Task: estimate the EAM (force field) result for the (110) surface plane of W5Mo (space group P4/mmm, tetragonal) (thickness t = 8.9 Å).
Answer: surface energy per unit area 2.50 J/m²

Q: What does DFT-LDA give for the (110) surface plane of NiAg8 (space group I4/mmm, tetragonal) (thickness t = 18.0 Å)?
A: The E_vac − EF is 4.59 eV.

Q: What does HSEsol give for substitutional iron on the aluminum site (Fe_Al) in PdAl (space group P213, cubic) (1-in-16 replacement)?
A: The average DOS within approximately ±0.4 eV of the Fermi level is 0.232 states/eV per atom, the spin polarization around the Fermi energy is 10.11 %, the net μ_spin per cell is 4.116 μ_B and the largest single-site spin moment (m_max) is 3.743 μ_B.

Q: What does DFT (r2SCAN) give for Mg2Ga4SnGeN8 (space group Amm2)?
A: The conduction-band effective mass is 0.17 m0.

Task: estimate the HSE12 result for substitutional potassium on the strontium site (K_Sr) in Sr2PdGa10 (space group I4/mmm, tetragonal) (1-in-4 replacement).
Answer: average DOS within approximately ±0.4 eV of the Fermi level 0.224 states/eV per atom

Task: estimate the HSE03 result for Te substituting for S (site 5 of 8) in Cd3ZnS4 (space group P3m1) (1 in 24).
Answer: computed largest energy gap near the Fermi level 2.022 eV and computed HOMO-LUMO energy gap ΔEHL 2.022 eV

Task: estimate the DFT (r2SCAN) result for a neutral zinc self-interstitial (Zn_i) in CaPt2ZnSi (space group P4/nmm, tetragonal) (30 atoms/cell).
Answer: average DOS within approximately ±0.4 eV of the Fermi level 0.381 states/eV per atom

Q: What does r2SCAN+D3(BJ) give for an isolated sheet of 1T-TiSSe (2-layer)?
A: The cleaving energy is 0.43 J/m².

Task: estimate the DFT (r2SCAN) result for substitutional gallium on the niobium site (Ga_Nb) in niobia (space group P-1, triclinic) (1-in-8 replacement).
Answer: energy of substitution 7.46 eV

Task: estimate the r2SCAN+D3(BJ) result for La2PbI2 (space group P-3m1, trigonal).
Answer: cell length a 4.655 Å, unit-cell edge length c 10.88 Å, volumetric mass density 6.009 g/cm³, average nearest-neighbor distance 3.271 Å and mean interlayer d-spacing 10.88 Å

Task: estimate the HISS result for Ta7Se12 (space group C2/m, monoclinic).
Answer: computed band gap 0.00 eV

Q: What does hybrid DFT (HSE06) give for the (010) surface plane of La3Co2Ni4 (space group C2/m, monoclinic) (thickness t = 7.9 Å)?
A: The computed band gap is 0.00 eV.

Task: estimate the DFT (PBEsol) result for Mg2Sc2Ag3 (space group R-3m, rhombohedral).
Answer: average DOS within approximately ±0.2 eV of the Fermi level 0.550 states/eV per atom, VRH shear modulus G 25.34 GPa, Young's modulus E in the Hill approximation 67.36 GPa, single-crystal elastic constant C11 116.3 GPa, single-crystal elastic constant C12 69.70 GPa and single-crystal elastic constant C13 32.37 GPa

Q: What does DFT (r2SCAN) give for the (010) surface of ScHfGe4 (space group Amm2) (11.4 Å film)?
A: The average DOS within approximately ±0.2 eV of the Fermi level is 0.465 states/eV per atom.

Q: What does optB86b-vdW give for W3ReSe7Te (space group Pm, monoclinic)?
A: The average DOS within approximately ±0.4 eV of the Fermi level is 0.225 states/eV per atom.

Task: estimate the HISS+SOC result for the (110) surface of NbCoCuIn (space group F-43m) (6.5 Å film) (remark: doubtful: it includes the strain energy of another functional's geometry).
Answer: surface energy per unit area 1.85 J/m²

Q: What does DFT (r2SCAN) give for the (110) surface of Mg2HfZn3 (space group P4/mmm) (8.9 Å film)?
A: The surface energy per unit area is 1.15 J/m².

Task: estimate the DFT (r2SCAN) result for neutral magnesium on the palladium site (Mg_Pd) (site 1 of 4) in MgPd9Cu2 (space group P4/mmm, tetragonal) (48 atoms/cell).
Answer: mean radial displacement of the defect's first coordination shell (positive outward) 0.005 Å and largest displacement of a host atom 0.116 Å

Q: What does DFT (r2SCAN) give for Sn substituting for Mo in Mg2Mo3O8 (space group P63mc) (1 in 6) (remark: doubtful: this method may have relaxed the cell to another structure than the given one)?
A: The cell length a is 5.953 Å, the unit-cell edge length c is 10.05 Å, the average distance from the dopant site to its 6 nearest neighbors is 2.048 Å and the relative variation of the volume per atom is 1.344 %.

Q: What does hybrid DFT (HSE06) give for Hf substituting for Pt in Pt2Si (space group I4/mmm) (1 in 16)?
A: The average DOS within approximately ±0.4 eV of the Fermi level is 0.249 states/eV per atom.

Task: estimate the hybrid DFT (HSE06) result for Ti2SnN (space group P63/mmc, hexagonal).
Answer: average DOS within approximately ±0.4 eV of the Fermi level 0.502 states/eV per atom

Q: What does MS1 give for an isolated sheet of manganese disulfide (space group P63mc, hexagonal) (4-layer) (remark: doubtful)?
A: The E_vac − E_CBM is 5.61 eV.

Q: What does PET-MAD-S 1.6 (machine-learned potential) give for substitutional gallium on the germanium site (Ga_Ge) in Ag2HgGeSSe3 (space group Cm, monoclinic) (1-in-4 replacement)?
A: The energy of substitution is -0.74 eV.

Q: What does WC give for a neutral Se vacancy (5-fold site) in Sr3La3ScSe8 (space group R-3m) (30-atom cell, from the pure elements) (remark: doubtful: it includes the strain energy of another functional's geometry)?
A: The formation energy E_f is 5.01 eV.